With RPBE//rev-vdW-DF2, we obtain for the reaction CH3N(CH)CH2CH2N(CH2)CH3* → CH3N(C)CH2CH2N(CH2)CH3* + H* on Al/Co-terminated CoAl(110) (remark: not checked against measurements) a surface reaction energy ΔE, each adsorbate in its own cell of -1.53 eV.
With ωB97M-V//r2SCAN+rVV10, we obtain for the reaction O-H* + SiHCl3 → O-SiCl3* + H2 on a-Al2O3 with an OH site density of 7.2 sites/nm² (1.11 nm² cell) (remark: not checked against measurements; one patch of a glass that a learned potential made; other bonds change too; the slab has a lower form) a reaction energy with the products still adsorbed, referenced to the separated reactants of -1.40 eV, a reaction energy from the separated reactants to the separated products of -1.37 eV and a gaseous product desorption energy of 0.03 eV.
Calculations on the reaction SiH2Cl* → SiH2* + Cl* (decomposition of an adsorbed fragment; the group's Cl moves to a surface Si atom that is three or more bonds from its site, and its Si atom bonds to a surface Si atom that is two bonds from its site) at the two atoms of one dimer (Si-SiH2Cl and Si-Cl) on otherwise clean Si(001)-2×1, with one C atom in the nearest like top site that isn't bonded to the site (2.36 nm² cell) with r2SCAN+rVV10 (remark: not checked against measurements; a state with two lone dangling bonds may have a lower, spin-polarized form) yield an E_rxn of -0.65 eV.
With optB88-vdW//rev-vdW-DF2, we obtain for the reaction SiN* → N* + Si* on Si-terminated MnP-type RhSi(011) (axes b < a < c) (remark: not checked against measurements) a surface reaction energy ΔE, each adsorbate in its own cell of 0.78 eV.
Calculations on Rh(C2H4)–acac bond cleavage in Rh(C2H4)(acac)*, leaving Rh(C2H4)* and acac*, on Rh(211) (acac: acetylacetonate) with RPBE//rev-vdW-DF2 (remark: this method puts whole depositions too far uphill) yield a surface reaction energy ΔE, each adsorbate in its own cell of -0.77 eV.
Calculations on the CH2C(O)CHC(CH2)O* + O* → CH2C(O)CHC(CH)O* + OH* step on the (0001) surface of Co with optB88-vdW//rev-vdW-DF2 (remark: not checked against measurements) yield a surface reaction energy ΔE, each adsorbate in its own cell of 0.56 eV.
Calculations on H2_ads + Cl_ads -> HCl_ads + H_ads on t-MoSi2(112) (Si-terminated) with r2SCAN+rVV10//rev-vdW-DF2 (remark: not checked against measurements) yield a surface reaction energy ΔE, each adsorbate in its own cell of 0.75 eV.
Calculations on the reaction C4H10N* + H2 → BuNH2 + H* at a full inhibitor layer of butylamine (bound by BuNH2 → C4H10N* + ½ H2; 6.1 per nm²) on bare Cu(111) (1.48 nm² cell) with optB88-vdW//r2SCAN+rVV10 (remark: r2SCAN+rVV10 missed its lab check on layers' densities and losses) yield a reaction energy with the products still adsorbed, referenced to the separated reactants of -0.56 eV, a reaction energy from the separated reactants to the separated products of 0.51 eV, a reaction energy from the separated reactants to the separated products, with the surface annealed of 0.43 eV and a gaseous product desorption energy of 1.06 eV.
With optB88-vdW//rev-vdW-DF2, we obtain for the reaction Ta((CH3)3CN)(N(CH3)2)2(NH)* → Ta((CH3)3CN)(N(CH3)2)2* + NH* on N-terminated ε-TaN(10-11) (remark: this method puts whole depositions too far uphill) a surface reaction energy ΔE, each adsorbate in its own cell of -1.15 eV.
Calculations on the reaction O-H* + RuO4 → O-RuO3(OH)* on dried amorphous SiO2, with strained, exposed Si and 1.4 free OH per nm² (1.45 nm² cell) with HSE06-D3(BJ)//r2SCAN+rVV10 (remark: not checked against measurements; its electronic state is in doubt; one patch of a glass that a learned potential made; the slab has a lower form) yield a reaction energy with the products still adsorbed, referenced to the separated reactants of 0.51 eV.
With optB88-vdW//r2SCAN+rVV10, we obtain for the reaction SiMe2(NMe2)2 → SiC6H18N2(H)* (in which the surface's O-H bond parts, with what it took from the surface in brackets; SiMe2(NMe2)2 = bis(dimethylamino)dimethylsilane) on O-covered TiN(111) (1 ML O in the sites the next N layer would occupy), 1/3 of the O carrying H (0.93 nm² cell) (remark: not checked against measurements) a reaction energy with the products still adsorbed, referenced to the separated reactants of -1.39 eV.
With r2SCAN+rVV10, we obtain for the reaction Cl* + H* → HCl (ligand's removal by adsorbed hydrogen; following HCl → Cl* + H*) on bare W(110) (1.13 nm² cell) (remark: not checked against measurements) an overall reaction energy, products separated of 3.04 eV, an E_rxn, adsorbed final state, no desorption of 2.61 eV and a ΔE_des of the gaseous product of 0.43 eV.
Calculations on the reaction Ir(EtCp)(cod)* → Ir(cod)* + (EtCp)* on Al/Ir-terminated IrAl(110) (cod: 1,5-cyclooctadiene) with RPBE//rev-vdW-DF2 (remark: this method puts whole depositions too far uphill) yield a surface reaction energy ΔE, each adsorbate in its own cell of -1.32 eV.
Calculations on the reaction Ti(N(CH3)2)(Cp)* → Ti(Cp)* + N(CH3)2* on Si-terminated C49-TiSi2(021) (axes a < c < b) with optB88-vdW//rev-vdW-DF2 (remark: this method puts whole depositions too far uphill) yield a surface reaction energy ΔE, each adsorbate in its own cell of -0.81 eV.
With r2SCAN+rVV10//rev-vdW-DF2, we obtain for the BH3* + F* → BH2* + HF* step on the (110) surface of Mo (remark: not checked against measurements) a surface reaction energy ΔE, each adsorbate in its own cell of 1.59 eV.
Calculations on BH* dissociation to B* and H* on the Ni(111) surface with optB88-vdW//rev-vdW-DF2 (remark: not checked against measurements) yield a surface reaction energy ΔE, each adsorbate in its own cell of 0.42 eV.
With r2SCAN+rVV10, we obtain for the reaction [C4H4N]* + HfCp(NMe2)3 → NMe2* + [C4H4N]Hf(C5H5)(NMe2)2 (HfCp(NMe2)3 = (cyclopentadienyl)tris(dimethylamido)hafnium) at a full inhibitor layer of pyrrole (bound by pyrrole + OH* → C4H4N* + H2O; 3.3 per nm²) on a-HfO2 with an OH site density of 6.7 sites/nm² (1.19 nm² cell) (remark: not checked against measurements; one patch of a glass that a learned potential made) a reaction energy with the products still adsorbed, referenced to the separated reactants of -1.04 eV and a reaction energy from the separated reactants to the separated products of 0.11 eV.
Calculations on the CH2C(C)CH* fragmentation step giving CH2CC* + CH* on an Ru(10-11) slab with RPBE//rev-vdW-DF2 (remark: not checked against measurements) yield a surface reaction energy ΔE, each adsorbate in its own cell of -0.86 eV.
Calculations on the etch step (*Si)2SiF2 + H(g) → (*Si)SiHF2 + *Si• (H• breaking the Si-Si back bond; once the site has reacted with 1 F2) on Si(111) with a full layer of F, one on each top Si atom (1.15 nm² cell) with rev-vdW-DF2//r2SCAN+rVV10 (remark: not checked against measurements; an adsorbed atom starts beneath the surface) yield a reaction energy from the separated reactants to the product of -1.61 eV.
Calculations on the reaction Sr-O + H2O → Sr-OH + H-O of one molecule with one Sr-O bond in glassy SrTiO3 (at one 2.76 Å bond picked for a low transition state, with the attacked Sr bonded to 7 O, and the leaving O to 2 Ti and 2 Sr at angles of 93°, 95° and 135° to the bond) with rev-vdW-DF2 on r2SCAN+rVV10 geometries (remark: the same calculation in r2SCAN+rVV10 missed its lab check on reaction energies; a learned potential made the glass; other bonds change too; the search is unsure in glasses with a metal; the attacked bond doesn't fully break) yield an overall reaction energy from the free gas molecule and guest-free glass to the product (negative if downhill) of -0.62 eV.
With RPBE//rev-vdW-DF2, we obtain for the H2O* + I* -> HI* + OH* step on the Si-terminated NbSi2(10-12) slab (remark: not checked against measurements) a surface reaction energy ΔE, each adsorbate in its own cell of 0.59 eV.
Calculations on the MoO2(NH)Br(a) + H(a) → MoO2(NH)(a) + HBr(a) step on a β-Mo2N(001) slab with both Mo and N in the terminating layer with optB88-vdW//rev-vdW-DF2 (remark: this method puts whole depositions too far uphill; the program warned about an electronic state) yield a surface reaction energy ΔE, each adsorbate in its own cell of 2.09 eV.
With optB88-vdW//r2SCAN+rVV10, we obtain for the reaction N-H* + HfCp(NMe2)3 → N-Hf(C5H5)(NMe2)2* + HNMe2 (HfCp(NMe2)3 = (cyclopentadienyl)tris(dimethylamido)hafnium) at a full inhibitor layer of 1,2,4-triazole (bound by triazole + NH2* → C2H2N3* + NH3; 3.4 per nm²), less one molecule per cell, on amorphous Si3N4 film surface with NH2 and NH site densities of 4.3 and 4.3 nm⁻², respectively (1.16 nm² cell) (remark: not checked against measurements; its edge-sharing tetrahedra may be unusually reactive; one patch of a glass that a learned potential made; the slab has a lower form) a reaction energy with the products still adsorbed, referenced to the separated reactants of 0.01 eV and a reaction energy from the separated reactants to the separated products of -0.07 eV.
Calculations on the dissociation of adsorbed COH to adsorbed CO and H on Sc/Si-terminated ScSi(010) (unit cell with c < a < b) with rev-vdW-DF2 (remark: not checked against measurements; the program warned about an electronic state) yield a surface reaction energy ΔE, each adsorbate in its own cell of -1.42 eV.
With optB88-vdW//rev-vdW-DF2, we obtain for SiBrCl3* → SiCl3* + Br* on Si-terminated TiSi(210) (b < c < a) (remark: not checked against measurements) a surface reaction energy ΔE, each adsorbate in its own cell of -1.77 eV.
Calculations on the reaction Ir(MeCp)* → Ir* + (MeCp)* on Ir(111) with RPBE//rev-vdW-DF2 (remark: this method puts whole depositions too far uphill) yield a surface reaction energy ΔE, each adsorbate in its own cell of 1.44 eV.
Calculations on AlCl4(a) → AlCl3(a) + Cl(a) on RhAl(110)-Al/Rh with optB88-vdW//rev-vdW-DF2 (remark: this method puts whole depositions too far uphill) yield a surface reaction energy ΔE, each adsorbate in its own cell of -0.33 eV.
With rev-vdW-DF2//r2SCAN+rVV10, we obtain for the reaction BH* → B* + H* (decomposition of an adsorbed fragment; the group's H moves to a surface Ge atom that is two bonds from its site) bridging the two atoms of one dimer (Ge and Ge) on otherwise clean Si(001)-2×1, with its top layer of Ge (2.36 nm² cell) (remark: not checked against measurements; other bonds change too) an E_rxn of 0.03 eV.
Calculations on dissociation of adsorbed CH3CH(CH3)O into adsorbed CH3CHCH3 and an adsorbed O atom on Al-terminated γ-TiAl(110) with RPBE//rev-vdW-DF2 (remark: not checked against measurements) yield a surface reaction energy ΔE, each adsorbate in its own cell of -0.71 eV.
With RPBE//rev-vdW-DF2, we obtain for SiH3Cl(a) → SiH3(a) + Cl(a) on NiSi(111)-Ni/Si (remark: not checked against measurements) a surface reaction energy ΔE, each adsorbate in its own cell of -1.27 eV.
With PBE0-D3(BJ) on r2SCAN+rVV10 geometries, we obtain for the reaction Si-CH3 + HF → Si-F + CH4 of one molecule with one Si-CH3 bond in low-k organosilicate glass (SiCOH) with a 1:1 CH3:Si ratio (Si22C22O33H66 supercell) (lowest found in a search over such bonds) (remark: the same calculation in r2SCAN+rVV10 missed its lab check on reaction energies; the glass is a bond-switching model) an E_products − E_reactants (free molecule and empty glass as reactants, byproduct removed to the gas phase) of -1.55 eV.
Calculations on *AlH2Br → *AlHBr + *H on Al3Ta(110) (Al-terminated) with r2SCAN+rVV10//rev-vdW-DF2 (remark: this method puts whole depositions too far uphill) yield a surface reaction energy ΔE, each adsorbate in its own cell of 0.77 eV.